Simulation summary

crystal, system, theory, E_vac − E_VBM [eV]
hafnium oxide, "film with its surfaces parallel to the (001) planes, around 10 Å in thickness", r2SCAN meta-GGA, 7.58